First-principles data

NbB2 (space group P6/mmm), O diffusing interstitially, easiest diffusion direction, lying in (001) / r²SCAN+rVV10 + harmonic transition-state theory on rescaled r²SCAN geometries and vibrations (remark: not checked against measurements; the real crystal is probably full of vacancies, unlike this ideal one; most of the impurity would be trapped at vacancies, so a measured diffusivity would be lower) / log10 of the diffusivity in m²/s (100 °C) -19.5 / log10 of the diffusivity in m²/s (400 °C) -13.9 / log10 of the diffusivity in m²/s (800 °C) -11.2 / activation energy of diffusion (Arrhenius slope at 400 °C) 0.93 eV / log10 of the diffusion prefactor D0 in m²/s (400 °C) -6.9
4H-SiC (space group P6_3mc), pair made of a native C interstitial and Mg on the Si site, 4H polytype, charge -1, spin 1/2, on the quasi-cubic site of Si, about Cs symmetry, nucleus: Si with 5 C at 1.85 to 1.95 Å, 1.95 Å from the atom with the most spin / PBEsol on HSE06 geometries (remark: the isotropic part lacks core polarization) / isotropic ²⁹Si hyperfine coupling a 14.1 MHz / axial ²⁹Si hyperfine coupling b (A∥ = a + 2b) -2.14 MHz
dangling bond of Si3≡Si• type near the Si(001)/Al2O3 interface, 0.5 Å into the Si from interface 2, the lower (001) face of Si against Al2O3, total charge 0, reaction: Si• + NH3 → Si-NH2 + H / RPBE (remark: one path at one site in one model; the bonds that change differ from those named; no saddle lies above both ends; not checked against measurements) / energy of the transition state relative to the neutral dangling bond alone and NH3 in the gas 1.26 eV
Pt(CH3)3Cp adsorbed on Si-terminated PtSi(011) (axes b < a < c) precovered with 5.7 I per nm², lateral cell area: 1.58 nm² / r²SCAN+rVV10//rev-vdW-DF2 (remark: the same calculation in rev-vdW-DF2 missed its lab check on clean surfaces) / formation energy (against Pt(CH3)3Cp(g)) -0.51 eV
gaseous InMe2(iPr-amd), name: (N,N'-diisopropylacetamidinato)dimethylindium / r²SCAN-D4//ωB97X-D3(BJ) (remark: not checked against measurements; the ion is at best metastable) / adiabatic electron affinity (the anion is rearranged) -0.03 eV / anion vertical detachment energy (the anion is rearranged) 1.77 eV
CH3I surface species on a Ni2Al3(10-11) slab with aluminum termination / rev-vdW-DF2 (remark: this method missed its lab check on binding energies) / harmonic free energy of adsorption at 10 Pa (200 °C) 0.39 eV / harmonic free energy of adsorption at 10 Pa (300 °C) 0.60 eV / harmonic free energy of adsorption at 10 Pa (400 °C) 0.81 eV
Ta2N (space group P-3m1), free-standing (0001) slab, 2.94 nm thick,, 18 atomic layers thick, terminated on each side by Ta 1.26 Å above the next N plane before relaxation, current in the [1-100] direction at 300 K / RPBE on rescaled r²SCAN geometries (remark: not checked against measurements) / ballistic conductance per width 20.5 G₀/nm / ballistic conductance per cross-sectional area 0.536 ×10¹⁵ S/m² / ratio to the bulk's ballistic conductance per area 0.786 / ratio to the bulk's conductivity (at the same constant relaxation time) 0.595
baddeleyite (ZrO2), N on the O site, O site type: 3 × Zr at mean 2.09 Å, spin polarization 0 μB at q = +3 and 1 μB at q = +2, metastable minimum used for q = +2 / r2SCAN (remark: one charge is never the lowest (negative U); the spin is unsure; a lower electronic state was found; one vibration describes it poorly; from an extrapolated curve; such barriers missed their lab check, and real ones can be far lower) / classical capture barrier from the configuration-coordinate curves (electron capture at charge +3) 0.01 eV
NiSi (space group Pnma), Os diffusing by the vacancy mechanism, Ni-site species + V_Ni pair, cell setting b < a < c, chemical-potential range cut off by elemental precipitation or spontaneous vacancies, stability against other compounds not imposed / optB86b-vdW on r²SCAN geometries (remark: the same calculation in r2SCAN missed its lab check; diffusion in real samples may be far faster) / activation energy of diffusion with equilibrium vacancies (Ni-rich) 4.88 eV / activation energy of diffusion with equilibrium vacancies (Si-rich) 3.90 eV
transition state of the gas-phase reaction MoH2Cp2 + SiH(NH2)3 → MoH3Cp + Si(NH2)3(cyclo[CHCHCHCHCH]), triplet path; second reactant: a molecular model of a hydride on nitride; surface modeled: silicon nitride / ωB97X-D3(BJ) (remark: another of the model's groups binds in the highest saddle, which may lie too low) / Si-C distance (forming bond) 2.49 Å / Si-C Mayer bond order (forming bond) 0.29
amorphous In-Ga-Zn-O (In:Ga:Zn = 1:3:2), O atom (bonded to 2 Ga and 1 Zn; 3.19 Å from the defect) at an O vacancy (charge 0; the missing O was bonded to 1 In and 2 Ga; nearest metals Ga at 1.8 Å, In at 1.8 Å, Ga at 2.8 Å, Ga at 3.3 Å and Zn at 3.3 Å) / r2SCAN (remark: not checked against measurements; a learned potential made the glass; with the core hole its sign may differ) / initial-state O 1s binding-energy shift (relative to its element's mean in the defect-free film) 0.00 eV / initial-state O 1s binding-energy shift (relative to the same atom without the defect) -0.36 eV
amorphous Ga-Zn oxide (Ga:Zn = 1:1), O atom (bonded to 2 Ga and 1 Zn; 2.69 Å from the defect) at an O vacancy holding one H (charge +1; as H on metal; the missing O was bonded to 3 Ga; nearest metals Ga at 1.9 Å, Ga at 2.4 Å, Ga at 2.8 Å, Zn at 2.9 Å and Zn at 3.4 Å) / r2SCAN (remark: such values missed their lab check; a learned potential made the glass) / quadrupole coupling C_Q of ¹⁷O 6.52 MHz / field-gradient asymmetry η 0.47
wurtzite GaN, B interstitial, q = +1, without phonon-carrier scattering, orientational average / PBEsol (partly with r²SCAN force constants) + T-matrix and Boltzmann transport (remark: the same calculation in r2SCAN missed its lab check on dopants that give free carriers; the defect's scattering is probably a little low) / threshold defect concentration (lowering the lattice thermal conductivity at 300 K by 10%) 6.8e+18 cm⁻³ / threshold defect concentration (lowering the lattice thermal conductivity at 300 K by 50%) 9.6e+19 cm⁻³
α-cristobalite SiO2(101) with 4.9 Si-CH3 per nm², recoil ejection of Si(CH3) from the surface, 1.63 nm² cell, 0 K, initial velocity along the outward normal given to the whole Si(CH3) unit, which is anchored by 3 Si-O bonds and whose Si sits 2.42 Å below the top atom / r2SCAN / mean length of its Si-O bonds to the surface (before the kick) 1.62 Å / Si-C bond length within the group (before the kick) 1.84 Å / mean C-H bond length within the group (before the kick) 1.09 Å / total Bader charge of the group (before the kick) 2.44 e / Bader charge of the kicked Si (before the kick) 3.12 e / mean Bader charge of the O bonded to it (before the kick) -1.62 e
chlorine-terminated Si(110) surface, neutral Bi atom on Si's site, lateral cell area of 1.25 nm² / RPBE//r²SCAN+rVV10 (remark: r2SCAN+rVV10 missed its lab check; includes the strain of a crowded layer) / segregation energy from the sixth atomic layer to the top atomic layer (negative if favourable) -0.41 eV / segregation energy from the sixth atomic layer to the second atomic layer (negative if favourable) -0.16 eV / segregation energy from the sixth atomic layer to the third atomic layer (negative if favourable) -0.03 eV / segregation energy from the sixth atomic layer to the fourth atomic layer (negative if favourable) -0.05 eV / segregation energy from the sixth atomic layer to the top atomic layer, with that site's Cl gone to the gas as ½ Cl2 (negative if favourable) -0.73 eV
the reaction MoO2Br2* → MoOBr2* + O* on Mo(110) precovered with 10.7 NH per nm², 1.12 nm² cell / rev-vdW-DF2 (remark: this method missed its lab check on clean surfaces' barriers; the barrier may be far too high, as the path may not begin at the reactant's lowest pose; the layer rearranges into a higher form than its reference, and a lower one may exist) / energy of the transition state relative to the gas-phase reactant -1.81 eV / energy of the transition state less that on the clean surface, both relative to the gas 3.27 eV